Computed values

PBE0-D3(BJ)//ωB97X-D3(BJ) run on gas-phase DEA process e⁻ + Ni(PF3) → Ni + PF3⁻ (remark: not checked against measurements; the double hybrid and the other functionals disagree) finished: thermochemical threshold energy at 0 K = 1.30 eV
PBE0-D3(BJ)//ωB97X-D3(BJ) run on the gas-phase ion-pair formation e⁻ + SeH(CF3) → Se(CF3)⁺ + H⁻ + e⁻ (remark: not checked against measurements) finished: thermochemical threshold energy at 0 K = 12.51 eV
B2GP-PLYP-D3(BJ)//ωB97X-D3(BJ) run on dissociative attachment process e + CF2Br → Br + CF2⁻ in the gas phase (remark: not checked against measurements) finished: thermochemical threshold energy at 0 K = 1.19 eV
B2GP-PLYP-D3(BJ)//ωB97X-D3(BJ) run on gas-phase SnCl2⁺ production via e⁻ + SnCl2(C2H4) → SnCl2⁺ + C2H4 + 2e⁻ (remark: not checked against measurements) finished: thermochemical threshold energy at 0 K = 10.34 eV